Computed values

[rev-vdW-DF2] Q³ α-cristobalite SiO2(101) surface (4.9 SiOH nm⁻²), band of the Si-O stretch of OH bonded to Si (mixed with the motion of the slab's own bonds; the higher in wavenumber of 2 such; 2 modes per cell) at the reacting site after the step O-SiMe3* + SiCl4 → O-SiCl3* + SiMe3Cl (earlier: SiMe3(NMe2) binds at O-H and loses NMe2 as HNMe2), in-plane cell area of 1.6 nm² (remark: the product may have lower forms): ⟨d⟩ of the stretching bonds = 1.629 Å